Compound & System & Functional & Remark & Result \\
\hline
a-HfO$_{2}$ with an OH site density of 6.7 sites/nm² & reaction O-H* + Ru(EtCp)(NC4H4) → O-Ru(EtCp)* + pyrrole (Ru(EtCp)(NC4H4) = (ethylcyclopentadienyl)(pyrrolyl)ruthenium), surface cell area 1.19 nm², p = 10 Pa & transition-state theory on r²SCAN+rVV10 & not checked against measurements; one patch of a glass that a learned potential made & Arrhenius desorption energy E$_{des}$ of the gaseous product, T = 250 °C 0.61 eV; log10 of the prefactor of desorption of the gaseous product in s⁻¹ at 250 °C 17.4; decadic logarithm of the rate constant for release of the gaseous product from the surface in s⁻¹ at 250 °C 11.6 \\
amorphous SiO2 with 4.1 OH per nm² & reaction [C6H4N3]* + Hf(NMe2)4 → NMe2* + [C6H4N3]Hf(NMe2)3 (Hf(NMe2)4 = tetrakis(dimethylamido)hafnium) at a full inhibitor layer of benzotriazole (bound by benzotriazole + OH* → C6H4N3* + H2O; 2.1 per nm²), less one molecule per cell,, 1.45 nm² cell, gas at 10 Pa & transition-state theory on HSE06-D3(BJ)//r²SCAN+rVV10 & not checked against measurements; one patch of a glass that a learned potential made; the reference layer relaxed to a lower form; the slab has a lower form; with estimated vibrations & Arrhenius desorption energy E$_{des}$ of the gaseous product, T = 250 °C 1.48 eV; decadic logarithm of the rate constant for release of the gaseous product from the surface in s⁻¹ at 250 °C 5.4 \\
amorphous Si3N4 with 4.3 NH2 and 4.3 NH per nm² & reaction N-H* + RuCp2 → N-Ru(C5H5)* + CpH (RuCp2 = bis(cyclopentadienyl)ruthenium), 1.16 nm² cell, gas at 10 Pa & transition-state theory on ωB97M-V//r²SCAN+rVV10 & not checked against measurements; its edge-sharing tetrahedra may be unusually reactive; one patch of a glass that a learned potential made; the slab has a lower form & Arrhenius desorption energy E$_{des}$ of the gaseous product, T = 250 °C 0.70 eV; decadic logarithm of the rate constant for release of the gaseous product from the surface in s⁻¹ at 250 °C 11.6 \\
a-Al$_{2}$O$_{3}$ with an OH site density of 7.2 sites/nm² & reaction O-H* + MoOCl4 → O-MoOCl3* + HCl at a full inhibitor layer of acetylacetone (enol) (bound by Hacac + OH* → C5H7O2* + H2O; 3.6 per nm²), less one molecule per cell,, surface cell area 1.11 nm², p = 10 Pa & transition-state theory on HSE06-D3(BJ)//r²SCAN+rVV10 & not checked against measurements; one patch of a glass that a learned potential made; the slab has a lower form; with estimated vibrations & Arrhenius desorption energy E$_{des}$ of the gaseous product, T = 400 °C 0.15 eV; decadic logarithm of the rate constant for release of the gaseous product from the surface in s⁻¹ at 400 °C 13.1 \\
hydroxylated m-ZrO$_{2}$(-111) with 4.5 bridging OH/nm² & reaction O-H* + HfI4 → O-HfI3* + HI, surface cell area 1.33 nm², p = 10 Pa & transition-state theory on ωB97M-V//r²SCAN+rVV10 & not checked against measurements; other bonds change too & Arrhenius desorption energy E$_{des}$ of the gaseous product, T = 250 °C 0.47 eV; decadic logarithm of the rate constant for release of the gaseous product from the surface in s⁻¹ at 250 °C 10.7 \\
bare Cu(111) & reaction C6H6N* + H2 → aniline + H* at a full inhibitor layer of aniline (bound by aniline → C6H6N* + ½ H2; 5.4 per nm²), 1.48 nm² cell, gas at 10 Pa & transition-state theory on optB88-vdW//r²SCAN+rVV10 & r2SCAN+rVV10 missed its lab check on layers' densities and losses & Arrhenius desorption energy E$_{des}$ of the gaseous product, T = 250 °C 0.82 eV; decadic logarithm of the rate constant for release of the gaseous product from the surface in s⁻¹ at 250 °C 10.6 \\
a-Ta$_{2}$O$_{5}$ with an OH site density of 4.7 sites/nm² & reaction O-H* + RuCpEt(CO)2 → O-Ru(C5H5)(CO)2* + C2H6 (RuCpEt(CO)2 = dicarbonyl(cyclopentadienyl)(ethyl)ruthenium), surface cell area 1.27 nm², p = 10 Pa & transition-state theory on HSE06-D3(BJ)//r²SCAN+rVV10 & not checked against measurements; one patch of a glass that a learned potential made; the slab has a lower form & Arrhenius desorption energy E$_{des}$ of the gaseous product, T = 250 °C 0.18 eV; decadic logarithm of the rate constant for release of the gaseous product from the surface in s⁻¹ at 250 °C 12.2 \\
amorphous TiO2 with 4.1 OH per nm² & reaction O-H* + HfCp2Me2 → O-Hf(C5H5)2Me* + CH4 (HfCp2Me2 = bis(cyclopentadienyl)dimethylhafnium), 1.46 nm² cell, gas at 10 Pa & transition-state theory on optB88-vdW//r²SCAN+rVV10 & not checked against measurements; one patch of a glass that a learned potential made & Arrhenius desorption energy E$_{des}$ of the gaseous product, T = 250 °C 0.21 eV; decadic logarithm of the rate constant for release of the gaseous product from the surface in s⁻¹ at 250 °C 10.9 \\
Si(100)-(2×1):H with one H per dimer atom & reaction Si-H* + Hf(MeCp)2Me2 → Si-Hf(MeCp)2Me* + CH4 (Hf(MeCp)2Me2 = dimethylbis(methylcyclopentadienyl)hafnium), surface cell area 1.18 nm², p = 10 Pa & transition-state theory on r²SCAN+rVV10 & not checked against measurements & Arrhenius desorption energy E$_{des}$ of the gaseous product, T = 250 °C 0.07 eV; log10 of the prefactor of desorption of the gaseous product in s⁻¹ at 250 °C 12.4; decadic logarithm of the rate constant for release of the gaseous product from the surface in s⁻¹ at 250 °C 11.8 \\
clean (110) surface of tungsten & reaction C6H18NSi2* + H2O → SiMe3(NHSiMe3) + OH* at a full inhibitor layer of hexamethyldisilazane (bound by SiMe3(NHSiMe3) → Si2C6H18N* + ½ H2; 2.0 per nm²), surface cell area 1.48 nm², p = 10 Pa & transition-state theory on rev-vdW-DF2//r²SCAN+rVV10 & r2SCAN+rVV10 missed its lab check on layers' densities and losses; some of the layer's molecules broke further as it was packed & Arrhenius desorption energy E$_{des}$ of the gaseous product, T = 250 °C 0.73 eV; decadic logarithm of the rate constant for release of the gaseous product from the surface in s⁻¹ at 250 °C 11.7 \\
AlN(0001) with every outermost Al atom capped, 75% by NH$_{2}$ and 25% by NH$_{3}$ & reaction N-H* + MoO2Cl2 → N-MoO2Cl* + HCl, surface cell area 1.00 nm², p = 10 Pa & transition-state theory on HSE06-D3(BJ)//r²SCAN+rVV10 & not checked against measurements; other bonds change too; the adsorbed by-product has given its proton to another atom; the polar slab has an unscreened field & Arrhenius desorption energy E$_{des}$ of the gaseous product, T = 250 °C 0.86 eV; decadic logarithm of the rate constant for release of the gaseous product from the surface in s⁻¹ at 250 °C 8.3 \\
Co native oxide surface model: wurtzite CoO(0001), 5.7 OH/nm², all bridging & reaction Ru(tmm)(CO)3 → C7H5O3Ru* + H* (by C-H scission, and then H2O leaves to the gas, taking the surface's OH with it; Ru(tmm)(CO)3 = tricarbonyl(trimethylenemethane)ruthenium), surface cell area 1.40 nm², p = 10 Pa & transition-state theory on rev-vdW-DF2//r²SCAN+rVV10 & not checked against measurements; this method nearly closes the oxide's gap; with estimated vibrations & Arrhenius desorption energy E$_{des}$ of the gaseous product, T = 250 °C 1.05 eV; decadic logarithm of the rate constant for release of the gaseous product from the surface in s⁻¹ at 250 °C 6.6 \\
bare TiN(100) & reaction [C4H9S]* + MoOCl4 → Cl* + [C4H9S]MoOCl3 at a full inhibitor layer of butanethiol (bound by BuSH → C4H9S* + ½ H2; 5.6 per nm²), 1.78 nm² cell, gas at 10 Pa & transition-state theory on r²SCAN+rVV10 & not checked against measurements; in the adsorbed product the ligand only bridges to the surface; other bonds change too; the reference layer relaxed to a lower form; with estimated vibrations & Arrhenius desorption energy E$_{des}$ of the gaseous product, T = 400 °C 1.55 eV; log10 of the prefactor of desorption of the gaseous product in s⁻¹ at 400 °C 20.6; decadic logarithm of the rate constant for release of the gaseous product from the surface in s⁻¹ at 400 °C 9.0 \\
Cu2O(100) with 5.6 bridging OH per nm² (a model of copper's native oxide) & reaction O-H* + Si(nPr)(OMe)3 → O-Si(nPr)(OMe)2* + MeOH (Si(nPr)(OMe)3 = trimethoxy(propyl)silane), 1.43 nm² cell, gas at 10 Pa & transition-state theory on optB88-vdW//r²SCAN+rVV10 & not checked against measurements & Arrhenius desorption energy E$_{des}$ of the gaseous product, T = 250 °C 0.51 eV; decadic logarithm of the rate constant for release of the gaseous product from the surface in s⁻¹ at 250 °C 11.5 \\